Calculated properties

Formula  System  Method  Remark  Result
an O vacancy near the interface of HfO2/SiO2 on Si(110)  3.5 Å into the amorphous HfO2 from interface 2, the first interface of SiO2 with HfO2, at a site bonded to 3 Hf  HSE  one site in one model; one charge is only metastable; the glass itself may hold the carrier; the defect moves or rebonds away from this site; a nearby site is lower; a lower state of another sort isn't counted; this method missed its lab check; includes rebonding  vertical (Franck–Condon) transition level from charge state 0 to +1, above E<sub>V</sub> of Si 0.55 eV; mass-weighted displacement ΔQ between charge states +1 and 0 18.4 amu^½ Å
missing Si atom near the interface of SiO<sub>2</sub> with Si(001) (model 3)  2.0 Å into the Si from interface 2, at a site bonded to 4 Si  HSE  one site in one model; one charge is only metastable; the defect moves or rebonds away from this site; includes a wider rearrangement of the stack; not converged with the cell's size; this method missed its lab check; includes rebonding  vertical (Franck–Condon) transition level from charge state -1 to 0, above E<sub>V</sub> of Si 0.38 eV; relaxation energy after the vertical transition from charge -1 to 0 1.14 eV; mass-weighted displacement ΔQ between charge states 0 and -1 5.5 amu^½ Å
•N=Si2 center near the interface of Si<sub>3</sub>N<sub>4</sub> on Si(111)  3.1 Å into the amorphous Si3N4 from interface 2  HSE  one site in one model; one charge is only metastable; the glass itself may hold the carrier; this method missed its lab check; includes rebonding  vertical (Franck–Condon) transition level from charge state 0 to -1, above E<sub>V</sub> of Si 0.55 eV; relaxation energy after the vertical transition from charge 0 to -1 1.29 eV; mass-weighted displacement ΔQ between charge states 0 and -1 6.9 amu^½ Å
nitrogen vacancy (V_N) in the vicinity of the Si<sub>4</sub>O<sub>5</sub>N<sub>2</sub>/Si(001) interface  1.9 Å into the amorphous Si4O5N2 from interface 2, at a site bonded to 3 Si  HSE  one site in one model; one charge is only metastable; the defect moves or rebonds away from this site; a lower state of another sort isn't counted; this method missed its lab check; includes rebonding  vertical (Franck–Condon) transition level from charge state 0 to +1, above E<sub>V</sub> of Si 0.08 eV; relaxation energy after the vertical transition from charge 0 to +1 1.73 eV; mass-weighted displacement ΔQ between charge states +1 and 0 10.8 amu^½ Å